Q: What does r2SCAN give for GaRh2Li (space group #225)?
A: The formation energy is -0.55 eV/atom.

Q: What does TASK give for GaInBeSe4 (space group #82)?
A: The calculated excess of the least direct gap over the band gap in TASK is 0.00 eV.

Task: estimate the HSE06 result for VInO4 (space group #141).
Answer: calculated least direct gap 4.16 eV

Q: What does r2SCAN give for Nb3CaBa2O9 (space group #164)?
A: The density is 6.07 g/cm³, the energy above competing phases is 59 meV/atom, the cohesive energy is 6.46 eV/atom and the states at Fermi level is 0.24 per eV per atom.

Q: What does r²SCAN+rVV10 give for AsTeI (space group #7)?
A: The electron mass in the lightest direction is 0.03 mₑ, the electron mass in the heaviest direction is 47.14 mₑ, the density-of-states mass of the electrons is 1.11 mₑ, the electrons' distance to the next band at their edge is 0.34 eV, the electrons' least distance to the next band, among the states near their edge is 0.26 eV and the hole mass in the lightest direction is 0.14 mₑ.

Task: estimate the r²SCAN+rVV10, averaged at 300 K result for TeI2 (space group #12).
Answer: mean hole mass 0.91 mₑ

Q: What does r2SCAN give for RbSbCl6 (space group #15) (window: 120 400)?
A: The strongest Raman line between 120 and 400 cm⁻¹ is 319 cm⁻¹, the scattering efficiency of the strongest Raman line between 120 and 400 cm⁻¹ is 941.2 10⁻⁹ per cm and steradian, the scattering efficiency of all the Raman lines between 120 and 400 cm⁻¹, longitudinal ones aside is 1408.6 10⁻⁹ per cm and steradian, the share of the strongest Raman line between 120 and 400 cm⁻¹ in the spectrum's area is 62 % and the highest vibration at Γ, without the longitudinal shift is 350 cm⁻¹.

Task: estimate the r²SCAN, of the electrons alone, at long wavelengths result for ZrHfSr2O6 (space group #14).
Answer: refractive index 2.041 and birefringence 0.009

Task: estimate the r2SCAN result for NaB2AsO6 (space group R-3) (gap: HSE06, wavelength: 589, thickness: 500).
Answer: calculated Kane energy of the transition across the least direct gap 0.36 eV

Q: What does PBE give for Pt3BaB2 (space group #191)?
A: The magnetic moment is 0.00 μB/atom.

Task: estimate the HSE06+D3 result for Cd2SeBr2 (space group #156).
Answer: magnetic moment 0.00 μB/atom

Task: estimate the r²SCAN+D4 result for NbGaOCl5 (space group #2).
Answer: magnetic moment 0.00 μB/atom

Task: estimate the r2SCAN result for ZnGa2P3H3Se (space group Cmc21).
Answer: density 3.57 g/cm³, energy above competing phases 47 meV/atom and cohesive energy 3.03 eV/atom

Task: estimate the r2SCAN result for Cu9BaP2 (space group #139).
Answer: density 7.23 g/cm³, energy above competing phases 33 meV/atom, cohesive energy 3.91 eV/atom and states at Fermi level 0.36 per eV per atom

Q: What does PBEsol with the coupling to phonons give for Pt3BaGe (space group #99)?
A: The Sommerfeld coefficient γ is 2.40 mJ/(mol K²).

Task: estimate the PBE result for ordered CeGe0.5Si1.5 (space group #187).
Answer: magnetic moment 0.00 μB/atom